Crystal & Case & Theory & Remark & Result \\
\hline
clean (100)-oriented TiN surface & reaction MoO2Cl2 → MoO2Cl* + Cl* at a full inhibitor layer of butanoic acid (bound by nPrCOOH → C4H7O2* + ½ H2; 5.6 per nm²), surface cell area 1.78 nm², p = 10 Pa & transition-state theory on r2SCAN+rVV10 & not checked against measurements; from a constrained structure, not a true saddle; its electronic state is in doubt; the adsorbed precursor is ionized, so this holds only at about one per cell; the final products' energy is unknown; with estimated vibrations & log₁₀ of the net reaction rate per surface site (s⁻¹) at 250 °C, side reactions ignored -25.6; log₁₀ of the net reaction rate per surface site (s⁻¹) at 400 °C, side reactions ignored -20.4; log₁₀ of the net reaction rate per surface site (s⁻¹) at 550 °C, side reactions ignored -17.0 \\
noncrystalline SiO₂ with a surface Si-CH₃ concentration of 4.1 per nm² & (1-ethyl-1,4-cyclohexadiene)(ethylbenzene)ruthenium adsorbed, surface cell area 1.45 nm² & optB88-vdW//r2SCAN+rVV10 & not checked against measurements; one patch of a glass that a learned potential made; the slab may have a lower form & ΔE_ads for the molecularly adsorbed state (negative = stable) -1.00 eV \\
bare W(110) surface & reaction HfCl4 → HfCl3* + Cl* at a full inhibitor layer of bis(dimethylamino)dimethylsilane (bound by SiMe2(NMe2)2 → SiC4H12N* + C2H6N*; 1.3 per nm²), surface cell area 1.48 nm², p = 10 Pa & transition-state theory on r2SCAN+rVV10 & not checked against measurements; from a constrained structure, not a true saddle; the inhibitors move aside, over an unknown barrier; the top may be a constrained point on the way into the layer; with estimated vibrations & Arrhenius Ea of the reaction from the adsorbed state at 250 °C 0.15 eV; log10 of the frequency factor for reaction of the adsorbed molecule in s⁻¹ at 250 °C 11.6; log10 of the forward rate per site in s⁻¹ at 250 °C, ignoring the reverse reaction 1.0 \\
amorphous Al₂O₃ with 7.2 OH/nm² & bis(acetylacetonato)dioxomolybdenum adsorbed on a full inhibitor layer of acetylacetone (enol) (bound by Hacac + OH* → C5H7O2* + H2O; 3.6 per nm²), less one molecule per cell,, surface cell area 1.11 nm² & transition-state theory on rev-vdW-DF2//r2SCAN+rVV10 & not checked against measurements; crowded by its periodic images; one patch of a glass that a learned potential made; the slab has a lower form; with estimated vibrations & Arrhenius activation energy of molecular desorption at 250 °C 0.83 eV; log10 k_des (k_des in s⁻¹) for desorption of the intact molecule at 150 °C 8.6; log10 k_des (k_des in s⁻¹) for desorption of the intact molecule at 250 °C 10.5; log10 k_des (k_des in s⁻¹) for desorption of the intact molecule at 350 °C 11.8 \\
bare NiSi(010), in the setting Pnma, whose b is the shortest axis & reaction Hf(NMe2)4 → C8H23HfN4* + H* (by C-H scission; Hf(NMe2)4 = tetrakis(dimethylamido)hafnium) at a full inhibitor layer of butanethiol (bound by BuSH → C4H9S* + H*; 4.4 per nm²), less one molecule per cell,, 1.13 nm² cell, gas at 10 Pa & transition-state theory on optB88-vdW//r2SCAN+rVV10 & not checked against measurements; a product has no bond to the surface, and might desorb; assumes that the H is carried off; crowded by its periodic images; the inhibitors move aside, over an unknown barrier; the reference layer relaxed to a lower form; the slab has a lower form; with estimated vibrations & log₁₀ of the net reaction rate per surface site (s⁻¹) at 150 °C, side reactions ignored -20.2; log₁₀ of the net reaction rate per surface site (s⁻¹) at 250 °C, side reactions ignored -17.9; log₁₀ of the net reaction rate per surface site (s⁻¹) at 350 °C, side reactions ignored -16.3 \\
bare Cu(111) surface & reaction [C8H18O3P]* + Ru(tmm)(CO)3 → [C8H18O3P]Ru(tmm)(CO)2* + CO (Ru(tmm)(CO)3 = tricarbonyl(trimethylenemethane)ruthenium) at a full inhibitor layer of octylphosphonic acid (bound by OctPO3H2 → PC8H18O3* + ½ H2; 5.4 per nm²), surface cell area 1.48 nm², p = 10 Pa & transition-state theory on optB88-vdW//r2SCAN+rVV10 & not checked against measurements; an inhibitor lifts off the surface, over an unknown barrier; from a constrained structure, not a true saddle; the final products' energy is unknown; with estimated vibrations & log₁₀ of the net reaction rate per surface site (s⁻¹) at 150 °C, side reactions ignored -74.4; log₁₀ of the net reaction rate per surface site (s⁻¹) at 250 °C, side reactions ignored -60.4; log₁₀ of the net reaction rate per surface site (s⁻¹) at 350 °C, side reactions ignored -50.9 \\
amorphous HfO2 with 6.7 OH per nm² & HfCl4 adsorbed on a full inhibitor layer of 1,2-ethanedithiol (bound by ethanedithiol + OH* → C2H5S2* + H2O; 3.3 per nm²), 1.19 nm² cell, gas at 10 Pa & transition-state theory on r2SCAN+rVV10 & not checked against measurements; one patch of a glass that a learned potential made; with estimated vibrations & base-10 logarithm of the equilibrium fractional coverage of the intact adsorbate at 250 °C, without reactions -3.2 \\
bare Ru(0001) & reaction C7H18NSi* → CH2* + C6H16NSi* at a full inhibitor layer of (diethylamino)trimethylsilane (bound by SiMe3(NEt2) → SiC7H18N* + ½ H2; 1.9 per nm²), 1.57 nm² cell & transition-state theory on r2SCAN+rVV10 & this method missed its lab check on layers' densities and losses; with estimated vibrations & forward Arrhenius activation energy at 250 °C 0.24 eV; log10 of the forward-reaction A-factor (in 1/s) at 250 °C 12.9; log10 of the forward rate constant in s⁻¹ at 250 °C 10.6; log10 of the forward rate per site in s⁻¹ at 250 °C, ignoring the reverse reaction 10.6 \\
model native oxide of W: a-WO₃, 4.1 OH nm⁻² & reaction Ru(tmm)(CO)3 → Ru(tmm)(CO)2* + CO (Ru(tmm)(CO)3 = tricarbonyl(trimethylenemethane)ruthenium) at a full inhibitor layer of 3-hexyne (bound by hexyne + H* → C6H11*; 2.7 per nm²), surface cell area 1.46 nm², p = 10 Pa & transition-state theory on optB88-vdW//r2SCAN+rVV10 & not checked against measurements; from a constrained structure, not a true saddle; one patch of a glass that a learned potential made; with estimated vibrations & log₁₀ of the net reaction rate per surface site (s⁻¹) at 150 °C, side reactions ignored -17.1; log₁₀ of the net reaction rate per surface site (s⁻¹) at 250 °C, side reactions ignored -14.0; log₁₀ of the net reaction rate per surface site (s⁻¹) at 350 °C, side reactions ignored -11.8 \\
bare Mo(110) surface & reaction [O]* + Mo(CO)6 → [O]Mo(CO)5* + CO at a full inhibitor layer of acetic acid (bound by AcOH → C2H3O* + O* + ½ H2; 3.9 per nm²), surface cell area 1.54 nm² & optB88-vdW//r2SCAN+rVV10 & not checked against measurements & reaction energy from the separated reactants to the adsorbed products -0.52 eV; reaction energy between isolated reactants and isolated products 0.34 eV \\
Si₀.₅Ge₀.₅(100)(2×1) at 1 ML H coverage (one H on each dimer atom) & reaction Si-H* + SiH3Cl → Si-Cl* + SiH4, surface cell area 1.22 nm² & r2SCAN+rVV10 & not checked against measurements; one random arrangement of the alloy & reaction energy from the separated reactants to the adsorbed products -0.23 eV; reaction energy between isolated reactants and isolated products -0.08 eV; energy required to desorb the gaseous product 0.15 eV \\
rutile SnO₂(110) with 4.7 nm⁻² terminal OH and 4.7 nm⁻² bridging OH & reaction Mo(CO)6 → Mo(CO)5* + CO, surface cell area 1.29 nm², p = 10 Pa & transition-state theory on rev-vdW-DF2//r2SCAN+rVV10 & this method missed its lab check on sticking probabilities; sensitive to the slab's thickness & log₁₀ of the net reaction rate per surface site (s⁻¹) at 150 °C, side reactions ignored -11.3; log₁₀ of the net reaction rate per surface site (s⁻¹) at 250 °C, side reactions ignored -9.1; log₁₀ of the net reaction rate per surface site (s⁻¹) at 350 °C, side reactions ignored -7.6; log₁₀ of the net reaction rate per surface site (s⁻¹) at 450 °C, side reactions ignored -6.4 \\